Task: estimate the DFT (r2SCAN) result for an ordered alloy with gallium at a site fraction x = 1/4 on the indium sublattice of InP (F-43m) (neutral In3GaP4 cell of symmetry P-43m, in tension along [111], other stresses relaxed).
Answer: Ga-P bond length (most elongated bond of this type) under a tensile strain of 12.5% 2.717 angstrom, Ga-P bond length (most elongated bond of this type) under a tensile strain of 13.2% 2.795 angstrom, Ga-P bond length (most elongated bond of this type) under a tensile strain of 14.1% 2.874 angstrom, Ga-P bond length (most elongated bond of this type) under a tensile strain of 14.6% 2.918 angstrom, Ga-P bond length (most elongated bond of this type) under a tensile strain of 14.8% 2.987 angstrom and Ga-P bond length (most elongated bond of this type) under a tensile strain of 15% 3.032 angstrom

Q: What does DFT (r2SCAN) give for an ordered alloy with phosphorus at a site fraction x = 1/8 on the arsenic sublattice of GaAs (F-43m) (neutral Ga8As7P cell of symmetry F-43m, in tension along [111], other stresses relaxed)?
A: The Ga-P bond length (most elongated bond of this type) under a tensile strain of 12.5% is 2.692 angstrom, the Ga-P bond length (most elongated bond of this type) under a tensile strain of 15% is 2.806 angstrom and the Ga-P bond length (most elongated bond of this type) under a tensile strain of 17.5% is 2.935 angstrom.